Calculations on NaZnAs in P4/nmm (+0.75% biaxial strain in the (001) plane) with SevenNet-l3i5 (machine-learned potential) yield an energy relative to the unstrained structure of 0.443 meV/atom and a mean in-plane stress σ∥ (positive = tensile) of 0.453 GPa.
With CHGNet 0.3.0 (machine-learned potential), we obtain for La4B2N5 in C2/m, monoclinic (uniaxial strain ∥ [100]: +1.6%, transverse dimensions constant) an energy relative to the unstrained structure of 1.407 meV/atom and an applied uniaxial stress (σ > 0 for tension) of 1.844 GPa.
With PBE, we obtain for W2S3Se in P3m1, trigonal (+1% uniaxial deformation along [11-20]) (remark: doubtful: it includes the strain energy of another functional's geometry) an energy relative to the unstrained structure of -1.691 meV/atom.
With Stillinger-Weber (force field), we obtain for CdTe in P6422 (+2% uniaxial strain along [0001]) an energy relative to the unstrained structure of 1.151 meV/atom and an applied uniaxial stress (σ > 0 for tension) of 0.600 GPa.
With SevenNet-0 (machine-learned potential), we obtain for AlSb in Pmmn, orthorhombic (ε_biax = +1.6% in the (100) plane) (remark: doubtful) an energy relative to the unstrained structure of 2.427 meV/atom and a mean in-plane stress σ∥ (positive = tensile) of 1.131 GPa.
With PET-OMAD-S (machine-learned potential), we obtain for alpha-CsSnI3 in Pm-3m (+1.6% uniaxial strain along [001], other dimensions held) an energy relative to the unstrained structure of 1.369 meV/atom and an applied uniaxial stress (σ > 0 for tension) of 0.565 GPa.
With PET-OMat-S (machine-learned potential), we obtain for zinc-blende GaP in F-43m, cubic (-2% uniaxial deformation along [110]) an energy relative to the unstrained structure of 3.565 meV/atom and an applied uniaxial stress (σ > 0 for tension) of -2.724 GPa.
Calculations on ScAlO3 in R3m, rhombohedral (-1% uniaxial deformation along [11-20]) with rigid-ion Morse (force field) yield an energy relative to the unstrained structure of 0.725 meV/atom and an applied uniaxial stress (σ > 0 for tension) of -2.277 GPa.
With PBEsol, we obtain for BiSb in P2/m, monoclinic ([001]–[010] shear strain: +4.5%) an energy relative to the unstrained structure of 3.123 meV/atom and a shearing stress of 0.660 GPa.
Calculations on InGaAl2As2Sb2 in Pm, monoclinic (ε_biax = -1.2% in the (001) plane) with PBE yield an energy relative to the unstrained structure of 2.814 meV/atom and a mean in-plane stress σ∥ (positive = tensile) of -1.314 GPa.
Calculations on berlinite (AlPO4) in P3121, trigonal (ε_biax = -2.4% in the (11-20) plane) with PBE yield an energy relative to the unstrained structure of 4.222 meV/atom and a mean in-plane stress σ∥ (positive = tensile) of -1.986 GPa.
With CHGNet 0.3.0 (machine-learned potential), we obtain for GdPt4In in F-43m (+1.5% biaxial strain in the (001) plane, other dimensions held) an energy relative to the unstrained structure of 7.929 meV/atom and a mean in-plane stress σ∥ (positive = tensile) of 4.406 GPa.
With PBE, we obtain for BaSrTi2O6 in Fm-3m, cubic (+3% biaxial strain parallel to (111), zero out-of-plane strain) an energy relative to the unstrained structure of 26.03 meV/atom and a mean in-plane stress σ∥ (positive = tensile) of 10.56 GPa.
Calculations on HfWO5 in Pmm2, orthorhombic (+2% biaxial strain parallel to (001), zero out-of-plane strain) with PBEsol yield an energy relative to the unstrained structure of 15.50 meV/atom and a mean in-plane stress σ∥ (positive = tensile) of 8.822 GPa.
Calculations on Ga4AlP2As3 in R3m, rhombohedral (ε_biax = +1% in the (0001) plane) with GFN1-xTB (tight binding) yield an energy relative to the unstrained structure of 1.846 meV/atom and a mean in-plane stress σ∥ (positive = tensile) of 1.253 GPa.
Calculations on PbCdI4 in P3m1 (+2.4% biaxial strain in the (0001) plane) with revPBE+D3(BJ) yield an energy relative to the unstrained structure of 4.683 meV/atom and a mean in-plane stress σ∥ (positive = tensile) of 0.824 GPa.
Calculations on Co4GeSi3 in R3, rhombohedral (ε_biax = +1% in the (10-10) plane) with PET-OMat-S+D3(BJ) (machine-learned potential) yield an energy relative to the unstrained structure of 2.668 meV/atom and a mean in-plane stress σ∥ (positive = tensile) of 3.898 GPa.
Calculations on monoclinic ZrO2 in P21/c, monoclinic (ε_biax = -3% in the (001) plane) with PET-MAD-S 1.6+D3(BJ) (machine-learned potential) yield an energy relative to the unstrained structure of 26.02 meV/atom and a mean in-plane stress σ∥ (positive = tensile) of -11.73 GPa.
Calculations on Ga6P2AsSb3 in Pm, monoclinic (ε_biax = -0.8% in the (001) plane) with PET-MAD-S 1.6 (machine-learned potential) yield an energy relative to the unstrained structure of 1.317 meV/atom and a mean in-plane stress σ∥ (positive = tensile) of -1.086 GPa.
Calculations on Li2CoGeO4 in P2/m (+2% uniaxial strain along [010], other dimensions held) with PET-OMat-S (machine-learned potential) yield an energy relative to the unstrained structure of 3.141 meV/atom and an applied uniaxial stress (σ > 0 for tension) of 5.399 GPa.
With MACE-MPA-0 (machine-learned potential), we obtain for CoPd in P3m1, trigonal (+0.75% uniaxial deformation along [1-100]) an energy relative to the unstrained structure of 0.457 meV/atom and an applied uniaxial stress (σ > 0 for tension) of 1.451 GPa.
With SevenNet-l3i5 (machine-learned potential), we obtain for MnCoB8 in P2/m, monoclinic (ε_biax = +1.5% in the (001) plane) an energy relative to the unstrained structure of 4.451 meV/atom and a mean in-plane stress σ∥ (positive = tensile) of 6.467 GPa.
Calculations on ε-FeSi in P213, cubic (-4.5% uniaxial deformation along [111]) with r2SCAN yield an energy relative to the unstrained structure of 32.02 meV/atom and an applied uniaxial stress (σ > 0 for tension) of -21.72 GPa.
Calculations on Ga2TeSe in P-6m2, hexagonal (-2% uniaxial deformation along [11-20]) with PET-OMAD-S+D3(BJ) (machine-learned potential) yield an energy relative to the unstrained structure of 2.482 meV/atom and an applied uniaxial stress (σ > 0 for tension) of -1.593 GPa.